Computed values

Compound & Symmetry & System & Functional & Result \\
\hline
GdCuGe24Si32P5H & P1 & - & hybrid DFT (HSE06) & computed band-gap energy 0.66 eV \\
BaCa2(AsO4)2 & R-3 & neutral O vacancy, O-rich & hybrid DFT (HSE06) & formation enthalpy 2.37 eV \\
RbAlTiO4 & P2_1/m & - & r2SCAN+rVV10 & elastic shear modulus 42 GPa; E 110 GPa \\
Hg5Cd12GeSe6S12 & P1 & (1-10) surface plane & r2SCAN+rVV10 & specific surface energy 0.38 J m-2 \\